DFT results

atomic Cl adsorbate/Cu(111) system
functional: detailed balance with unit sticking on RPBE//rev-vdW-DF2
remark: the same calculation in rev-vdW-DF2 missed its lab check on binding energies
log10 of the desorption rate constant in s⁻¹ at 200 °C: -15.4
log10 of the desorption rate constant in s⁻¹ at 300 °C: -10.3
log10 of the desorption rate constant in s⁻¹ at 400 °C: -6.7

H2O* on NiSi(010) (Ni/Si termination, cell with b < a < c)
functional: detailed balance with unit sticking on rev-vdW-DF2
remark: this method missed its lab check on binding energies
log10 of the desorption rate constant in s⁻¹ at 200 °C: 9.9
log10 of the desorption rate constant in s⁻¹ at 300 °C: 10.9
log10 of the desorption rate constant in s⁻¹ at 400 °C: 11.6